Simulation summary

Formula & Symmetry & System & Method & Volume [Å³ per atom] \\
\hline
LiNbO3-type zinc metagermanate & #161 & (0001) in-plane biaxial strain of +1% & rigid-ion Morse (force field) & 9.6 \\